Zr3HfN4 (C2/m, No. 12), +2.4% [100] uniaxial strain by PET-OMat-S (machine-learned potential) -> energy relative to the unstrained cell 6.309 meV/atom, uniaxial stress, positive in tension 7.027 GPa
NaBiS2 (R-3m), -1% biaxial strain in the (0001) plane by PET-OMAD-S (machine-learned potential) -> energy relative to the unstrained cell 1.327 meV/atom, mean in-plane stress, positive in tension -0.910 GPa
W2TiVO8 (Immm), +2.4% biaxial strain in the (001) plane by PET-OMat-S (machine-learned potential) (remark: not the ground state; doubtful: it relaxed to a cell whose proportions differ from the given one's by over 8%) -> energy relative to the unstrained cell 19.60 meV/atom, mean in-plane stress, positive in tension 10.80 GPa
Al6GaN7 (R3m, No. 160), -0.5% (0001) biaxial strain by SevenNet-l3i5+D3(BJ) (machine-learned potential) -> energy relative to the unstrained cell 0.810 meV/atom, mean in-plane stress, positive in tension -2.479 GPa
Fe7Mn (P2/m, No. 10), +3% (001) biaxial strain by MEAM (force field) -> energy relative to the unstrained cell 19.50 meV/atom, mean in-plane stress, positive in tension 8.418 GPa
PtSSe (C2/m, No. 12), +1.5% (010) biaxial strain by optB88-vdW -> energy relative to the unstrained cell 2.963 meV/atom, mean in-plane stress, positive in tension 1.558 GPa
GeSi5C6 (P3m1), -3% biaxial strain in the (0001) plane by SevenNet-l3i5 (machine-learned potential) -> energy relative to the unstrained cell 32.11 meV/atom, mean in-plane stress, positive in tension -16.54 GPa
Ti2Ag5F13 (C2/m, No. 12), +0.5% (001) biaxial strain by DFT-PBEsol -> energy relative to the unstrained cell 0.149 meV/atom, mean in-plane stress, positive in tension 0.379 GPa